Task: estimate the HSE result for K3SnTe3 [P21/c].
Answer: computed bandgap energy 2.02 eV

Q: What does r2SCAN+rVV10 give for La$_2$AcS$_3$ [Immm]?
A: The computed bandgap energy is 0.00 eV.

Task: estimate the HSE result for TlSrScBr$_6$ [P$\bar{3}$1c].
Answer: computed bandgap energy 3.75 eV

Q: What does HSE give for Sr$_2$ZnSbAs [Cmc2$_1$]?
A: The computed bandgap energy is 0.70 eV.

Q: What does HSE give for bismuthyl nitrate [Pcca]?
A: The computed bandgap energy is 4.09 eV.

Task: estimate the HSE result for C6H6Cl2CuN4 [P21].
Answer: computed bandgap energy 2.87 eV

Q: What does HSE give for LiAg$_4$Cl$_7$ [Cm]?
A: The computed bandgap energy is 0.00 eV.

Task: estimate the HSE result for Y3O3Te [R-3].
Answer: computed bandgap energy 0.44 eV

Task: estimate the r²SCAN result for ordered LiZrPtGa$_{0.5}$Al$_{0.5}$ [P$\bar{4}$m2].
Answer: computed bandgap energy 1.53 eV

Q: What does GW (G0W0@r2SCAN) give for Mg$_4$VO$_5$ [I4/m]?
A: The computed bandgap energy is 3.58 eV.

Task: estimate the r²SCAN result for V$_2$CoSi [Ama2].
Answer: computed bandgap energy 0.00 eV

Task: estimate the r²SCAN result for V$_2$Mn$_4$Al$_3$ [P$\bar{3}$m1].
Answer: computed bandgap energy 0.00 eV

Q: What does r2SCAN+rVV10 give for BiSn4TeSe2 [P2/m]?
A: The computed bandgap energy is 0.00 eV.

Task: estimate the HSE result for Ba$_2$(BO$_3$)Cl [P$\bar{3}$m1].
Answer: computed bandgap energy 4.83 eV

Q: What does r2SCAN+rVV10 give for K$_3$UPu$_2$S$_6$ [C2/m]?
A: The computed bandgap energy is 0.14 eV.

Task: estimate the HSE result for FrFeVF6 [Imma].
Answer: computed bandgap energy 2.36 eV

Task: estimate the HSE result for RbSr$_2$IO$_6$ [R$\bar{3}$].
Answer: computed bandgap energy 4.56 eV

Q: What does HSE give for CuSn2TeS3 [R-3m]?
A: The computed bandgap energy is 0.47 eV.

Task: estimate the HSE result for Sm2PuN4 [Pbam] (remark: 4f levels left out).
Answer: computed bandgap energy 2.03 eV

Q: What does HSE give for NaNpO(PO$_4$) [C2/c]?
A: The computed bandgap energy is 3.21 eV.

Task: estimate the r²SCAN result for Co$_3$Ni$_6$Pt [P2$_1$/m].
Answer: computed bandgap energy 0.00 eV

In experiments on La2NiMnO6 (phase not stated), the band gap is 1.08 eV (direct).
Q: What does HSE give for rhombohedral lanthanum nickel manganite?
A: The computed bandgap energy is 2.71 eV.

Q: What does r²SCAN give for CaIr3Sn7 [R-3c]?
A: The computed bandgap energy is 0.00 eV.

Task: estimate the HSE result for Ga$_2$GeS [I$\bar{4}$2d].
Answer: computed bandgap energy 1.57 eV

Task: estimate the HSE result for CsAlTiO$_4$ [Imm2].
Answer: computed bandgap energy 5.80 eV

Task: estimate the r²SCAN result for Ca$_3$RuC$_4$ [C2/m].
Answer: computed bandgap energy 0.00 eV

Q: What does HSE give for ordered Cs$_{1.5}$K$_{0.5}$CdPb [Pm]?
A: The computed bandgap energy is 0.58 eV.

Task: estimate the HSE result for plutonium trichloride [P6$_3$/m].
Answer: computed bandgap energy 3.20 eV

Task: estimate the HSE result for Cr$_2$VS$_4$ [Pbam].
Answer: computed bandgap energy 0.00 eV

Task: estimate the HSE result for Ba$_3$H$_5$I [Cmcm].
Answer: computed bandgap energy 3.47 eV

Task: estimate the HSE result for HoPdBi [F$\bar{4}$3m] (remark: 4f levels left out).
Answer: computed bandgap energy 0.14 eV

Task: estimate the HSE result for BiCuZrS$_4$ [Imma].
Answer: computed bandgap energy 0.92 eV